[GGA-PBEsol] HfAu2(001) surface in I4/mmm: WF = 5.32 eV
[r²SCAN] Mg2HfIn3(102) surface in P4/mmm: WF = 3.94 eV
[r²SCAN] Hf5GaSn3(10-11) surface in P63/mcm: WF = 3.97 eV
[r²SCAN] Ti3MoIr2(01-12) surface in P-3m1: WF = 3.75 eV
[r²SCAN] V2Ga5(201) surface in P4/mbm: WF = 4.34 eV
[r²SCAN] LiSc4Pt3 in I4/mmm, (105) surface: WF = 3.02 eV
[r²SCAN] Zr5Sn3(10-10) surface in P63/mcm: WF = 4.31 eV
[r²SCAN] Nb4Au(10-14) surface in R-3m: WF = 3.61 eV
[GGA-PBEsol] MAX-phase Hf2SnN(10-10) surface: WF = 3.44 eV
[r²SCAN] Zr3Ta2Ga3(11-22) surface in P63/mcm: WF = 3.93 eV
[r²SCAN] Mo2Fe3Si in P63/mmc, (0001) surface: WF = 4.35 eV
[r²SCAN] Ti6ON2(110) surface in P42/mnm: WF = 3.61 eV
[r²SCAN] TaNiB(010) surface in Cmcm, spin polarisation off: WF = 5.06 eV
[r2SCAN+rVV10] Pd2Te(210) surface in Pnma: WF = 4.76 eV
[r2SCAN+rVV10] GaHf3N2(10-12) surface in P63/mmc: WF = 3.57 eV
[r²SCAN] Fe2Al(01-11) surface in P-3m1: WF = 4.67 eV
[r2SCAN+rVV10] TlSnTe2 in P-3m1, (01-11) surface: WF = 4.58 eV
[r²SCAN] TbMo2Al4(101) surface in I4/mmm: WF = 3.20 eV
[r²SCAN] Hf2Ga3Al in Cmmm, (151) surface: WF = 4.10 eV
[r²SCAN] ordered NiSn0.25Ge0.75(102) surface in P21/m, spin polarisation off: WF = 4.75 eV
[r²SCAN] Mo2Be3B2(130) surface in Cmmm: WF = 4.88 eV
[r²SCAN] SrZr2N3(010) surface in Pnma: WF = 1.77 eV
[r2SCAN+rVV10] eta2-CuAl(51-1) surface: WF = 4.72 eV
[r²SCAN] Cu4Au3Al in P4/mmm, (113) surface: WF = 4.84 eV
[r2SCAN+rVV10] Sc3Cu2Ga(01-11) surface in P-3m1: WF = 3.18 eV
[r2SCAN+rVV10] Pd2SnTe(0001) surface in P-6m2: WF = 5.20 eV
[GGA-PBEsol] CaNbO3(001) surface in Pnma: WF = 2.71 eV
[r2SCAN+rVV10] Zr5TaSi4 in P4/m, (121) surface: WF = 3.87 eV
[r²SCAN] Cu2MnSn(331) surface in Fm-3m: WF = 4.21 eV
[r²SCAN] Ni5Pd4(211) surface in I4/mmm: WF = 4.55 eV
[GGA-PBEsol] Hf2IrN2(107) surface in I4/mmm: WF = 3.94 eV
[r²SCAN] Sr3Pt2Ga(001) surface in Pnma: WF = 2.89 eV